DFT results

At the PET-OMAD-S (machine-learned potential) level, Hf<sub>2</sub>MnRh (P4/mmm, No. 123) shows a bulk modulus of 175 GPa.

At the PET-OMAD-S (machine-learned potential) level, MgSn<sub>2</sub> (R-3m, No. 166) shows a bulk modulus of 39 GPa.

According to GGA-PBEsol, AgGeSiAsP2 (P1) has a bulk modulus of 77 GPa.

According to SG4, Sc3Pd2Au (P4/mmm) has a bulk modulus of 120 GPa.